[B3LYP-D4/C-PCM] second activated complex formed as HF splits the gallium–phosphorus bond of Ga(OH)₂(H₂O)-PH₂ (a cluster mimicking GaP) in aqueous solution, 3 further explicit waters, etchant at 1 mol/L, direct path with no adduct; at this point: Ga-F forms, Ga-P breaks and H transfer: Ga–P(leaving group) distance = 2.517 angstrom, imaginary-mode frequency νi (magnitude) = 51 cm-1, bond-forming Ga–F distance = 2.447 angstrom, ∠(incoming group···central atom–leaving group) = 174 deg